DFT results

Within ωB97M-V/C-PCM//B3LYP-D4 with no outer waters, the association equilibrium [WO4]²⁻ + C6H6O ⇄ [WO3(C6H5O)(OH)]²⁻ in aqueous medium (ligand, in any protonation state: phenolate) (remark: not checked against measurements, and ωB97M-V/SMD's mean absolute error on binding constants is 9.3 log units) is found to have a logarithmic equilibrium constant log K at 25 °C of -3.9.
The band of the bend of OH bonded to Si (2 modes per cell) at the reacting site before the step O-HfI3* + NH3 → O-HfI2(NH2)* + HI (earlier: HfI4 binds at O-H and loses I as HI) on low-cristobalite SiO2(101) (single-silanol coverage: 4.9 nm⁻²) (lateral cell size 1.6 nm²) was studied in r2SCAN+rVV10 (remark: not checked against measurements), where its per-cell infrared absorption intensity for light polarized normal to the surface equals 120 km/mol.
Within r²SCAN, Hf on Al's site next to Li on Al's site in wurtzite AlN [P63mc] (in its lowest form at each charge) (remark: not checked against measurements) is found to have a lowest principal elastic dipole moment at charge -1 and EF = Ev (positive sign: defect expands the lattice) of -1.6 eV, an intermediate principal value of the elastic dipole tensor (positive = expansive) for charge state -1, Fermi level at the VBM of 20.1 eV and a largest principal value of the elastic dipole tensor in charge state -1 with the Fermi level at the VBM (positive for lattice expansion) of 21.9 eV.
An ordered monolayer of the amine C6H7N (R-NH2 → RNH2*, R = phenyl) on clean MgO(100) surface (surface density 3.79 molecules per nm², 2 in each cell) was studied in optB88-vdW on rev-vdW-DF2 geometries (remark: not checked against measurements), where its per-molecule reaction energy ΔEr (from the uncoated surface and gaseous reactant, ΔEr < 0 favorable) equals -1.12 eV.
Si self-diffusion along the Σ3 (112)[1-10] symmetric tilt grain boundary in diamond-cubic Si (in the 0 charge state) was studied in DD-PBE0 (remark: not checked against measurements), where its sum of migration energy along [1-10] and any defect formation energy equals 2.71 eV and its sum of migration energy along [11-1] and any defect formation energy equals 3.68 eV.
The reaction Si-O + HCl → Si-Cl + H-O of one molecule with one Si-O bond in glassy SiO_x at x = 1.75 (Si40O70 structural model) (single typical bond, r = 1.62 Å, nearest neighbors 3 O + 1 Si for the attacked Si and 2 Si for the leaving O, θ(Si–O–Si) = 156°) was studied in r2SCAN+rVV10 (remark: barely checked against measurements; the glass is a bond-switching model; probably about 0.2 eV too low, to judge by coupled cluster on molecules), where its energy of the activated complex relative to the free gas and the bare glass equals 2.11 eV and its barrier height from the molecule's lowest-energy configuration adjacent to the bond equals 1.25 eV.
The Li–Fe complex (Li_Ga–Fe_Ga) in GaN (gallium nitride) (charge +1, spin 3, about Cs symmetry, nucleus: Fe with 4 N at 1.84 to 1.95 Å, part of the defect and with the most spin) was studied in PBEsol on HSE06 geometries (remark: may be spin-contaminated; not a gapped ground state in this method), where its local spin population from Voronoi analysis equals 3.197 electrons.
Within r²SCAN, an O atom (bonded to 1 In and 3 Zn; 2.55 Å from the defect) at interstitial H (charge -1; as a hydroxyl; nearest metals In at 2.2 Å, Zn at 2.3 Å, Zn at 2.3 Å, Zn at 2.5 Å and Zn at 2.8 Å) in amorphous indium-zinc oxide (1:1 In:Zn) (remark: such values missed their lab check; a learned potential made the glass; it may ionize in a larger cell; metals trap two of the electrons, and in HSE06 such forms are almost never as stable as charge +1) is found to have a ¹⁷O C_Q of 2.16 MHz and a quadrupole asymmetry parameter η of 0.71.
Within DD-PBE0 on HSE06 geometries, the N–Mg complex (N_O–Mg_Al) in α-aluminum oxide (charge -1, spin 1/2, about C1 symmetry, nucleus: N with 3 Al at 1.86 to 1.96 Å and 1 Mg at 2.18 Å, part of the defect and with the most spin) is found to have an isotropic hyperfine parameter A_iso of ¹⁴N of 20.5 MHz, a ¹⁴N dipolar HFCC A_dip (A∥ = A_iso + 2A_dip) of 39.3 MHz, a ¹⁴N nuclear quadrupole coupling constant of 6.34 MHz and a local spin population from Voronoi analysis of 0.851 electrons.
An O atom (bonded to 2 Ga and 1 Zn; 3.82 Å from the defect) at interstitial H (charge -1; as a hydroxyl; nearest metals Ga at 2.3 Å, Ga at 2.5 Å, Ga at 2.6 Å, Zn at 2.7 Å and Ga at 2.9 Å) in amorphous gallium-zinc oxide (5:1 Ga:Zn) was studied in LAK on r2SCAN geometries (remark: such values missed their lab check; a learned potential made the glass; metals trap two of the electrons), where its ¹⁷O C_Q equals 4.51 MHz.
Within r2SCAN+rVV10//rev-vdW-DF2, the reaction RuCp2* → Ru(Cp)* + (Cp)* on Ru(10-15) precovered with 1.8 (Cp) per nm² (simulation cell of 1.69 nm² in the surface plane) (remark: the same calculation in rev-vdW-DF2 missed its lab check on clean surfaces' barriers; an adsorbate's ring lies on the surface, and has nearly left its metal) is found to have an activation energy (Ea) relative to the adsorbed reactant state of 0.17 eV.
The band of the N-H stretch of hydrogen-bonded NH2 bonded to Hf and Si (one mode per cell) at the reacting site after the step N-H* + Hf(NMe2)4 → N-Hf(NMe2)3* + HNMe2 on β-Si3N4(10-10) (NH2: 4.5 nm⁻², NH: 4.5 nm⁻²) (lateral cell size 1.3 nm²) was studied in r2SCAN+rVV10 (remark: such values missed their lab check in r2SCAN+rVV10; the product may have lower forms; rough for a hydrogen-bonded group), where its anharmonicity-corrected wavenumber (Morse model) equals 2936 cm-1.